{"compound": "GaAlSb2", "space_group": "P-4m2, #115", "system": "H_i center, an ordered alloy", "method": "hybrid DFT (HSE06)", "remark": "a lower state may be missing; spin-orbit coupling matters here, and is left out", "E(+/-) - E_VBM [eV]": 0.50, "E_CBM - E(+/-) [eV]": 0.59}
{"compound": "rearranged form of bare β-Si3N4(0001)", "system": "one impact of a neutral 25 eV Ar atom, incident along the normal, on a line that passes 0.67 Å from N 0.5 Å below the top and 1.64 Å from Si 0.9 Å below the top, slab at 0 K, depths below the host's highest atom, negative above it", "method": "r²SCAN molecular dynamics", "remark": "one trajectory, not a mean", "distance from the projectile to the nearest atom at 42 fs [Å]": 2.42, "distance from the projectile to the nearest atom at 55.1 fs [Å]": 2.43, "distance from the projectile to the nearest atom at 116.8 fs [Å]": 2.50, "distance from the projectile to the nearest atom at 167.3 fs [Å]": 2.60, "distance from the projectile to the nearest atom at 220.2 fs [Å]": 3.34, "distance from the projectile to the nearest atom at 253.4 fs [Å]": 3.91}
{"compound": "monoclinic HfO2(-111) bearing 2.3 terminal OH and 2.3 bridging OH per nm² (hydroxylated)", "system": "reaction O-H* + Si3H8 → O-SiH2(SiH3)* + SiH4 (first ligand exchange), 1.31 nm² cell", "method": "transition-state theory on r²SCAN+rVV10", "remark": "this method missed its lab check on barriers", "log10 of the rate constant (s⁻¹) for reaction from the adsorbed state at 300 °C": 5.0, "log10 of the rate constant (s⁻¹) for reaction from the adsorbed state at 400 °C": 6.1}
{"compound": "Pca2₁ Hf0.25Zr0.75O2 with 3.12% Ge on the cation sites", "system": "stress-free, one quasi-random Zr24Hf7GeO64 cell, uniform polarization reversal with oxygen crossing the cation planes, through Pbcm", "method": "DFT-LDA", "remark": "the same calculation in r2SCAN+rVV10 missed its lab check; real films switch at far lower fields", "forward intrinsic coercive field (maximum-slope estimate from the switching path) [MV/cm]": 15.1, "ideal coercive field from the steepest point of the switching energy profile, backward [MV/cm]": 15.2}
{"compound": "C", "space_group": "Fd-3m, #227", "system": "Pd_C center, in its lowest form at each charge", "method": "DFT (r2SCAN)", "relaxation volume in charge state -1 with the Fermi level at the valence band maximum [Å^3]": 13.7, "relaxation volume at charge -1, Fermi level at the bottom of the conduction band [Å^3]": 12.9, "∂E^f/∂ε_biax, (001) plane, tensile ε > 0, q = -1, E_F = VBM [meV/%]": -689, "strain derivative of the defect formation energy under uniaxial tension along [110], charge state -1, Fermi level at the VBM [meV/%]": -340}
{"compound": "decomposition of surface-bound Al(CH3)Cl2 to surface-bound AlCl2 and CH3 on aluminum-terminated Ni2Al3(10-11)", "method": "harmonic transition-state theory on RPBE//rev-vdW-DF2", "log10 of the forward rate constant in s⁻¹ at 200 °C": 5.4, "log10 of the forward rate constant in s⁻¹ at 300 °C": 6.6, "log10 of the forward rate constant in s⁻¹ at 400 °C": 7.4, "log₁₀(k_−1/s⁻¹), reverse step, per site with θ = 1 for each reacting adsorbate, T = 300 °C": 7.9, "base-10 logarithm of the reactive sticking coefficient at 300 °C": 0.0}
{"compound": "amorphous indium zinc oxide with an atomic In:Zn ratio of 1:5", "system": "O atom (bonded to 4 Zn; 2.86 Å from the defect) at an O vacancy holding one H (charge +1; as H on metal; the missing O was bonded to 2 In and 2 Zn; nearest metals Zn at 2.0 Å, In at 2.2 Å, Zn at 2.3 Å, In at 2.4 Å and In at 2.8 Å)", "method": "HSE06 on r²SCAN geometries", "remark": "such values missed their lab check; a learned potential made the glass; the sign means little, as η is near 1", "electric quadrupole coupling constant C_Q of the O-17 nucleus [MHz]": -2.32}
{"compound": "fluorite CaF2", "system": "(Ni_Ca + v_Ca) complex, in the lowest form on its migration path", "method": "DFT (PBEsol)", "remark": "a rival form or path lies close; not checked against measurements", "relaxation volume in charge state -2 with the Fermi level at the valence band maximum [Å^3]": 10.3, "relaxation volume at charge -2, Fermi level at the bottom of the conduction band [Å^3]": -11.4}
{"compound": "solid Al2Cu2(OiPr)10", "system": "molecular crystal, space group P21/c, 2 formula units per primitive cell, an ordered model of a disordered crystal", "method": "rev-vdW-DF2", "remark": "this method missed its lab check on differences between like compounds; this functional's sublimation energies depend on the pseudopotentials", "static sublimation energy without vibrational contributions [kJ/mol]": 196.4, "molar enthalpy of sublimation at T = 298 K, taken as the electronic sublimation energy minus 2RT [kJ/mol]": 191.5, "energy required to separate the crystal into isolated molecules frozen at their crystal geometry [kJ/mol]": 213.8, "energy of the gas-phase optimised molecule relative to the isolated molecule in its crystal conformation [kJ/mol]": -17.4}
{"compound": "a-In–Ga–Zn–O with cation ratio In:Ga:Zn = 3:2:1", "system": "In atom (bonded to 5 O; 2.54 Å from the defect) at an O vacancy (charge +2; the missing O was bonded to 1 In, 1 Ga and 1 Zn; nearest metals Ga at 2.2 Å, In at 2.5 Å, Zn at 2.6 Å, In at 3.1 Å and Ga at 3.5 Å)", "method": "HSE06 on r²SCAN geometries", "remark": "such values missed their lab check, which had only other elements; a learned potential made the glass", "C_Q (e²qQ/h) of ¹¹⁵In [MHz]": -288}
{"compound": "monoclinic ZrO2", "space_group": "P21/c, #14", "system": "(C_O + Y_Zr) complex, charge 0, spin 1/2, on the O site with 3 Zr at a mean 2.09 Å, about C1 symmetry, nucleus: C with 1 O at 1.44 Å, 2 Zr at 2.15 to 2.25 Å and 1 Y at 2.87 Å, part of the defect and with the most spin", "method": "r²SCAN on HSE06 geometries", "remark": "in a test radical the isotropic part was over 25% off the all-electron value", "A_iso(¹³C) [MHz]": 141, "axial component b of the carbon-13 hyperfine tensor (A∥ = a + 2b) [MHz]": 63.8}
{"compound": "F penetration TS at Al3Ti(110) (Al-terminated)", "system": "the most weakly bound atom of an adsorbed layer of 5.7 F atoms/nm² (4 per cell), with the others left on the surface, between its most stable site on the surface and that up to 2.15 Å deep", "method": "rev-vdW-DF2", "smaller of the two fluorine normal-mode frequencies transverse to the reaction path with the host immobilized [1/cm]": 172, "frequency ν of the stiffer of the two F vibrations perpendicular to the diffusion path, host held fixed [1/cm]": 482}